Simulation summary

amorphous InGaZnO4 generated with a cooling rate of 270 K/ps, Ga atom (bonded to 4 O; 3.95 Å from the defect) at an O vacancy (charge +2; the missing O was bonded to 1 In, 2 Ga and 1 Zn; nearest metals Ga at 2.1 Å, In at 2.2 Å, Ga at 2.3 Å, Zn at 2.4 Å and Ga at 3.6 Å) by HSE06 on r2SCAN geometries (remark: such values missed their lab check; a learned potential made the glass) => quadrupole coupling C_Q of ⁷¹Ga -10.2 MHz